Computed values

MgZrF6 (magnesium hexafluorozirconate) [P312] | r2SCAN meta-GGA | ΔHf -3.85 eV/atom
Mg3 Se2 Te1 [Cc] | an optimally tuned hybrid (PBE-based, with a spin-orbit correction) | calculated difference between the minimum direct gap and the fundamental gap with the optimally tuned hybrid functional 0.00 eV
Al1 Ga1 N2 [P3m1] | Boltzmann equation in the hybrid HSE06 | ratio of coherences' conductivity κC to total lattice thermal conductivity at 300 K (Boltzmann equation, HSE06) 0.03 % | ratio of maximum to minimum directional lattice thermal conductivity at 300 K from the Boltzmann transport equation with HSE06 1.55 | phonon thermal conductivity κph at 300 K in the direction of poorest heat conduction, calculated with HSE06 138.58 W/(m K) | mean relative phonon linewidth at 300 K (BTE, HSE06) 0.30 % | direction-averaged lattice thermal conductivity κ_lat at 300 K from the HSE06 phonon BTE 189.63 W/(m K)
SrTeO3 (strontium tellurite) [P21/c] | Boltzmann equation in the hybrid HSE06 | fraction of the lattice thermal conductivity due to wave-like tunneling at 300 K with the HSE06 hybrid functional 18.85 % | ratio of maximum to minimum directional lattice thermal conductivity at 300 K from the Boltzmann transport equation with HSE06 1.51 | lattice thermal conductivity along the least conductive direction at 300 K (BTE, HSE06) 1.21 W/(m K) | mean phonon Γ/ω (HSE06, 300 K) 3.9 % | direction-averaged lattice thermal conductivity κ_lat at 300 K from the HSE06 phonon BTE 1.58 W/(m K)